reaction Mo(N(CH3)2)4(g) + 3 BH3(g) → Mo(s) + 3 BH2N(CH3)2(g) + HN(CH3)2(g) + H2(g); ωB97M(2) with measured sublimation enthalpies (remark: the same calculation in ωB97M-V missed its lab check); reaction enthalpy at 298 K: -6.91 eV
deposition of solid Ru from gaseous RuO₄ and HCOOH by RuO₄ + 8 HCOOH → Ru + 8 CO₂ + 4 H₂ + 4 H₂O, with all other species gaseous; ωB97M(2) with measured sublimation enthalpies (remark: the same calculation in ωB97M-V missed its lab check); reaction enthalpy at 298 K: -8.49 eV